1. C12H10BrNO (space group No. 2): r²SCAN+rVV10 mean electron mass 5.00 electron masses
2. InNbF5 (space group No. 74): r2SCAN meta-GGA mean electron mass 5.90 electron masses
3. K3Cu3Th2S7 (space group No. 63): r2SCAN meta-GGA mean electron mass 1.40 electron masses
4. Ba4TiAs4 (space group No. 137): r²SCAN+rVV10 mean electron mass 0.70 electron masses
5. Ba2InSe4 (space group No. 2): r²SCAN+rVV10 mean electron mass 0.75 electron masses
6. CaLaTi2O6 (space group Pc): r²SCAN+U mean electron mass 1.10 electron masses
7. BaCrIO6 (space group No. 149): r2SCAN meta-GGA mean electron mass 1.10 electron masses
8. MnTi2(PO4)3 (space group No. 167): r²SCAN+U mean electron mass 10.00 electron masses
9. Bi6O8S (space group No. 148): r2SCAN meta-GGA mean electron mass 0.53 electron masses
10. Cs2Ge3Br8 (space group No. 12): r²SCAN+rVV10 mean electron mass 0.66 electron masses
11. Ba3Sc2O5F2 (space group No. 139): r2SCAN meta-GGA mean electron mass 0.74 electron masses
12. Sr2CdPuO6 (space group P21/c): r2SCAN meta-GGA mean electron mass 13.00 electron masses
13. La2O2Te (space group No. 194): r2SCAN meta-GGA mean electron mass 0.77 electron masses
14. Sc7Cl10 (space group C2/m): r2SCAN meta-GGA mean electron mass 16.00 electron masses
15. Na3Tm2ScSe6 (space group No. 12): r2SCAN meta-GGA mean electron mass 0.65 electron masses
16. KPtO2 (space group No. 63): r2SCAN meta-GGA mean electron mass 14.00 electron masses
17. ZrNb3(PO4)6 (space group No. 146): r2SCAN meta-GGA mean electron mass 4.60 electron masses
18. Na3Tl3SnCl8 (space group No. 166): r²SCAN+rVV10 mean electron mass 0.60 electron masses
19. CuCdF4 (space group No. 140): r2SCAN meta-GGA mean electron mass 45.00 electron masses
20. Tl2CaBr4 (space group No. 55): r²SCAN+rVV10 mean electron mass 0.64 electron masses
21. Li4MnCl6F (space group I-4m2): r²SCAN+U mean electron mass 1.20 electron masses
22. Hg3ZrSe2Br6 (space group No. 14): r²SCAN+rVV10 mean electron mass 1.00 electron masses
23. ZnSn2F6 (space group No. 12): r²SCAN+rVV10 mean electron mass 0.80 electron masses
24. C6H8N6O4 (space group No. 2): r²SCAN+rVV10 mean electron mass 5.60 electron masses